rev-vdW-DF2//r2SCAN+rVV10 run on AlEt3 adsorbed on Si(100)-(2×1), with one H on each dimer atom, adsorbed without dissociation, 0.85/nm² (remark: not checked against measurements; counts from the monomer, though the vapour can be largely dimers) finished: adsorption energy (negative if bound) = -0.67 eV
HSE06-D3//r2SCAN+rVV10 run on clean alpha-phase Al2O3(1-102) substrate after AlCl3 adsorption, adsorbed without dissociation, 0.82/nm² (remark: not checked against measurements; counts from the monomer, though the vapour can be largely dimers) finished: adsorption energy (negative if bound) = -3.92 eV
ωB97M-V//r2SCAN+rVV10 run on AlCl3 adsorbed on the amorphous HfO2 surface carrying 6.7 OH per square nanometre, adsorbed without dissociation, 0.84/nm² (remark: not checked against measurements; one small patch, and a learned potential made the glass; counts from the monomer, though the vapour can be largely dimers; a bond of the surface opens) finished: adsorption energy (negative if bound) = -2.90 eV
RPA+rSE@PBEsol//r2SCAN+rVV10 run on acetic acid adsorbed on β-Si3N4(0001) with 6.0 NH2 and 6.0 NH per nm², adsorbed without dissociation, 0.67/nm² (remark: not checked against measurements) finished: adsorption energy (negative if bound) = -0.67 eV